Computed values

| Crystal | Space group | Method | Result |
|---|---|---|---|
| Hf₂TiCu | No. 123 | r²SCAN | hafnium 5d density of states at the Fermi energy per eV per hafnium atom 0.82; titanium 3d density of states at the Fermi energy per eV per titanium atom 0.53; copper 3d density of states at the Fermi energy per eV per copper atom 0.078 |
| RuPt₃ | No. 123 | r²SCAN | interband imaginary permittivity ε″ at 3 eV 15; interband imaginary permittivity ε″ at 5 eV 4.7 |
| Sc₃Ag₃Sb₄ | No. 220 | r²SCAN shifted to the HSE06 gap | refractive index extrapolated to infinite wavelength 5.10; optical dielectric constant 26.1; 589 nm refractive index 4.86; direct absorption onset at α = 1 μm⁻¹ 1.05 eV; calculated absorption onset relative to the band gap 0.29 eV; direct absorption onset at α = 10 μm⁻¹ 1.27 eV |
| Tl₂Zn₃TcF₁₂ | No. 166 | r²SCAN | net magnetic moment μ 0.17 Bohr magnetons per atom |
| NpRh₃Zn₂ | No. 164 | r²SCAN | Re(ε) at 633 nm 6.5; absorptive part ε_2 of the complex permittivity for 633 nm light 26 |
| K2AgU2Se6 | C2/m | HSE | calculated minimum direct energy gap 0.47 eV |
| ZrNb₄Mo | No. 12 | r²SCAN | Drude plasma energy ħΩ_p 4.92 eV; Fermi velocity v_F (rms) 3.76 ×10⁵ m/s; λ × ρ_0 8.54 ×10⁻¹⁶ Ω m²; minimum plasma frequency 4.69 eV; maximum plasma energy ħω_p 5.31 eV; resistivity scaling figure of merit ρλ for the best axis 7.42 ×10⁻¹⁶ Ω m² |
| Zr₂V₃W | No. 166 | r²SCAN | perceptual lightness L* 83; a* -1; color parameter b* 1; CIELAB chroma 2 |